DFT results

Calculations on SrMg2Rh2(100) (P4/mbm, tetragonal) (11.6 Å thick layer) with hybrid DFT (HSE06) (remark: doubtful: it includes the strain energy of another functional's geometry) yield a surface energy of 1.34 J/m2. With r²SCAN+D4, we obtain for the (001) surface of Ca3InGa (Cmcm) (10.5 Å film) a surface energy of 0.68 J/m2. With DFT (r2SCAN), we obtain for the (11-20) surface of GaAl3PSb3 (R3m) (4.2 Å film) a surface energy of 0.48 J/m2. With WC, we obtain for the (10-10) surface of NiGe (P6/mmm) (5.7 Å film) (remark: doubtful: it includes the strain energy of another functional's geometry) a surface energy of 1.70 J/m2. With SG4, we obtain for Nb10Mo(001) (C2/m, monoclinic) (18.5 Å thick layer) (remark: doubtful: it includes the strain energy of another functional's geometry) a surface energy of 2.72 J/m2. With DFT-PBEsol, we obtain for ordered MnAs0.5Sb0.5(11-20) (P-6m2, hexagonal) (7.5 Å thick layer) a surface energy of 1.17 J/m2. With DFT (LDA), we obtain for AgCuHgSiS4(100) (I-4, tetragonal) (5.5 Å thick layer) (remark: doubtful: it includes the strain energy of another functional's geometry) a surface energy of 0.69 J/m2. With hybrid DFT (HSE06), we obtain for MgNiO3(0001) (R-3, rhombohedral) (18.0 Å thick layer) a surface energy of 0.88 J/m2. Calculations on ordered Cd0.25Hg0.75S0.5Te0.5(11-20) (R3m, rhombohedral) (4.4 Å thick layer) with DFT (LDA) (remark: doubtful: it includes the strain energy of another functional's geometry) yield a surface energy of 0.22 J/m2. With hybrid DFT (HSE06), we obtain for SrPtGa3(100) (I4mm, tetragonal) (10.9 Å thick layer) (remark: doubtful: it includes the strain energy of another functional's geometry) a surface energy of 0.93 J/m2. With DFT-PBEsol, we obtain for the (101) surface of Fe5AlSi4 (P4/mmm) (8.1 Å film) a surface energy of 3.19 J/m2. Calculations on Ti2PtCuAl2(11-20) (P-6m2, hexagonal) (4.3 Å thick layer) with r²SCAN+SOC (remark: doubtful: it includes the strain energy of another functional's geometry) yield a surface energy of 1.87 J/m2. Calculations on SrScPt2Ga2(10-10) (P-3m1, trigonal) (11.4 Å thick layer) with N12 (remark: doubtful: it includes the strain energy of another functional's geometry) yield a surface energy of 1.40 J/m2. Calculations on InBiTe2(11-20) (R3m, rhombohedral) (11.0 Å thick layer) with DFT-PBEsol yield a surface energy of 0.34 J/m2. With hybrid DFT (HSE06), we obtain for the (100) surface of HfAgZn (P4/nmm) (7.8 Å film) (remark: doubtful: it includes the strain energy of another functional's geometry) a surface energy of 1.57 J/m2. Calculations on Ba3SiI2(010) (Fddd, orthorhombic) (3.5 Å thick layer) with PET-OMAD-S (machine-learned potential) yield a surface energy of 0.28 J/m2. Calculations on La2NiAu2(010) (C2/m, monoclinic) (6.0 Å thick layer) with DFT (r2SCAN) yield a surface energy of 1.12 J/m2. With SevenNet-0 (machine-learned potential), we obtain for ordered MgSe0.5Te0.5(11-20) (P3m1, trigonal) (11.0 Å thick layer) a surface energy of 0.31 J/m2. With DFT-PBEsol, we obtain for the (110) surface of TiV4Pt5 (P4/mmm) (5.7 Å film) a surface energy of 2.81 J/m2. Calculations on the (100) surface of Ag2ClBr (Fmm2) (11.2 Å film) with AM05 (remark: doubtful: it includes the strain energy of another functional's geometry) yield a surface energy of 0.07 J/m2. With DFT-PBEsol, we obtain for CoNi5Cu4(110) (P4/mmm, tetragonal) (3.5 Å thick layer) a surface energy of 2.35 J/m2. Calculations on IrRhPd(10-10) (P-3m1, trigonal) (4.7 Å thick layer) with DFT (r2SCAN) yield a surface energy of 2.34 J/m2. Calculations on the (010) surface of Sc3Hf2ZrN6 (C2/m) (14.3 Å film) with hybrid DFT (HSE06) (remark: doubtful: it includes the strain energy of another functional's geometry) yield a surface energy of 3.15 J/m2. Calculations on the (110) surface of monoclinic V6C5 (C2/m) (12.5 Å film) with DFT-PBEsol yield a surface energy of 3.25 J/m2. Calculations on the (010) surface of Ni3Sb2As2 (P21/c) (6.4 Å film) with r²SCAN+rVV10 yield a surface energy of 1.16 J/m2. With MACE-MPA-0 (machine-learned potential), we obtain for the (101) surface of Zr5Al3 (I4/mcm) (9.6 Å film) a surface energy of 1.61 J/m2. Calculations on the (11-20) surface of TaMo5 (P-3m1) (4.5 Å film) with EAM (force field) yield a surface energy of 2.18 J/m2. With DFT (r2SCAN), we obtain for MnFe3(110) (P4/mmm, tetragonal) (5.9 Å thick layer) (remark: doubtful: it includes the strain energy of another functional's geometry) a surface energy of 2.62 J/m2. With optB88-vdW, we obtain for Pd5Zn4Al(110) (P4/mmm, tetragonal) (8.8 Å thick layer) (remark: doubtful: it includes the strain energy of another functional's geometry) a surface energy of 1.41 J/m2. With BEEF-vdW, we obtain for ordered NaIn0.5Ga0.5Se2(100) (I-4, tetragonal) (10.1 Å thick layer) (remark: doubtful: it includes the strain energy of another functional's geometry) a surface energy of 0.45 J/m2. With N12, we obtain for the (110) surface of RuNi3Al4 (P4/mmm) (10.4 Å film) (remark: doubtful: it includes the strain energy of another functional's geometry) a surface energy of 2.05 J/m2. Calculations on ordered Ta0.5Nb0.5Mo(110) (P4/mmm, tetragonal) (4.5 Å thick layer) with optB88-vdW (remark: doubtful: it includes the strain energy of another functional's geometry) yield a surface energy of 2.78 J/m2.